DFT results

Compound	Case	Method	Remark	Result
Si44N62H26 supercell representing amorphous SiN:H with 20 at% H	reaction Si-N + HBr → Si-Br + H-N of one molecule with one Si-N bond, at one 1.79 Å bond picked for a low transition state, with the attacked Si bonded to 1 H and 3 N, and the leaving N to 1 H and 2 Si at angles of 119° and 126° to the bond	r²SCAN on r²SCAN+rVV10 geometries	the same calculation in r2SCAN+rVV10 missed its lab check on reaction energies; the glass is a bond-switching model; the molecule falls apart with no barrier; the attacked bond doesn't fully break; includes a lasting rearrangement of the glass	ΔE_rxn (vs. free molecule + empty glass, negative = favourable) -0.37 eV
SiO2(101) surface (α-cristobalite) bearing 4.9 OH/nm² as single silanols	reaction O-Hf(NEt2)3* + O → O-Hf(NEt2)2(NEtCHMe)* + OH (hydrogen abstraction by a radical; following O-H* + Hf(NEt2)4 → O-Hf(NEt2)3* + HNEt2; the grafted Hf is bonded to one O and one OH of the surface), surface cell area 1.63 nm²	ωB97M-V//r²SCAN+rVV10	not checked against measurements	overall reaction energy, from separated reactants to separated products -0.52 eV
CH2C(CH2)NH* ⟶ CH2C(CH2)N* + H* at the Ni-terminated (100) facet of δ-phase Ni2Si (lattice constants b < a < c)	-	RPBE//rev-vdW-DF2	not checked against measurements	reaction energy with each species adsorbed separately 0.29 eV
the reaction SiCl* → Cl* + Si* on Mo(111)	-	r²SCAN+rVV10//rev-vdW-DF2	not checked against measurements	reaction energy with each species adsorbed separately -1.49 eV
amorphous Si40O40N18C10H14 cell representing SiOCN with 11 at.% H	reaction Si-C + H2O → Si-OH + H-C of one molecule with one Si-C bond, averaged over 3 representative bonds	r²SCAN+rVV10	this method missed its lab check on reaction energies; the glass is a bond-switching model	ΔE_rxn (vs. free molecule + empty glass, negative = favourable) -0.16 eV
transfer of the cyclo-CH2CHCHCHCHCH ligand from the Ir adatom of Ir(cyclo-CH2CHCHCHCHCH)* to the Ir(211) surface	-	r²SCAN+rVV10//rev-vdW-DF2	this method puts whole depositions too far uphill	reaction energy with each species adsorbed separately -0.05 eV
H-covered Si(001)-2×1, strained by −1.5% in its plane	reaction Ge (second layer) + Si (top layer) → Ge (top layer) + Si (second layer) (direct exchange between the top two layers; the two bonded atoms swap places directly, with no adatom or vacancy to help), 2.29 nm² cell	RPBE//r²SCAN+rVV10	not checked against measurements	energy of the products relative to the reactants 0.08 eV
the reaction cyclo[CCHCHCHCH]* → CHCHCHCHC* on Si-terminated ZrSi2(021) (axes c < a < b)	-	RPBE//rev-vdW-DF2	not checked against measurements	reaction energy with each species adsorbed separately 0.28 eV
clean TiN (100) facet	reaction Ru(chd)(CO)3 → C9H7O3Ru* + H* (by C-H scission, with the H going to the surface's N; Ru(chd)(CO)3 = tricarbonyl(1,3-cyclohexadiene)ruthenium), 1.16 nm² surface unit cell	r²SCAN+rVV10	not checked against measurements	ΔE, separated reactants → adsorbed products -0.51 eV
elementary step SiH2F* → SiH2* + F* at the Si/Ti-terminated (0001) surface of Ti5Si3	-	optB88-vdW//rev-vdW-DF2	not checked against measurements; the program warned about an electronic state	reaction energy with each species adsorbed separately -0.77 eV
WBr5* + SiI3* → WBr4* + SiBrI3* on tetragonal WSi2(112) (Si termination)	-	r²SCAN+rVV10//rev-vdW-DF2	this method puts whole depositions too far uphill; the surface itself rearranges; an adsorbate has partly split	reaction energy with each species adsorbed separately 0.12 eV
the reaction CH2CH* + O* → C2H2* + OH* on Rh(211)	-	r²SCAN+rVV10//rev-vdW-DF2	not checked against measurements; the slab's lower magnetic state isn't used	reaction energy with each species adsorbed separately -0.78 eV
Ta2O5 in the amorphous state	reaction Ta-O + NH3 → Ta-NH2 + H-O of one molecule with one Ta-O bond, single typical site: bond length 2.02 Å, Ta under attack with 6 O neighbors, departing O with 2 Ta neighbors and a bond angle of 167°	rev-vdW-DF2 on r²SCAN+rVV10 geometries	the same calculation in r2SCAN+rVV10 missed its lab check on reaction energies; a learned potential made the glass; other bonds change too; the search is unsure in glasses with a metal; the attacked bond doesn't fully break	ΔE_rxn (vs. free molecule + empty glass, negative = favourable) 0.86 eV
clean C54-TiSi2(001)	reaction Si(nPr)(OMe)3 → C6H15O3Si* + H* (by C-H scission; Si(nPr)(OMe)3 = trimethoxy(propyl)silane), 1.57 nm² surface unit cell	r²SCAN+rVV10	not checked against measurements; the slab has a lower form	ΔE, separated reactants → adsorbed products -1.07 eV
reaction Ta(NH)* → TaN* + H* on N-terminated ε-TaN(10-11)	-	optB88-vdW//rev-vdW-DF2	this method puts whole depositions too far uphill	reaction energy with each species adsorbed separately -0.82 eV
elementary step Al(CH2CHCH2)(C2H5)* → Al(CH2CHCH2)* + C2H5* on NiAl(110) with mixed Al/Ni termination	-	optB88-vdW//rev-vdW-DF2	this method puts whole depositions too far uphill	reaction energy with each species adsorbed separately 0.53 eV